| formula | symmetry | method | average electron effective mass [mₑ] |
|---|---|---|---|
| monoclinic Bi2P2Te4I3Br | Cm | HSE06+D3(BJ) | 0.31 |